DFT results

rVV10 predicts that a neutral Se vacancy (site 7 of 8) in Ti2NbMoSe8 (Cm) (24-atom cell) (remark: doubtful: it relaxed to a cell whose proportions differ from the given one's by over 8%) has a DOS near E<sub>F</sub> (about ±0.4 eV) of 0.585 states/eV per atom, a total magnetization of the cell of 0.000 μ_B and a largest atomic spin magnetic moment of 0.000 μ_B.

HSE06+D3(BJ) predicts that a two-dimensional structure of CuSO<sub>4</sub> (No. 11) (1-layer-thick film) (remark: not the ground state) has an ionization potential (IP) of 9.08 eV.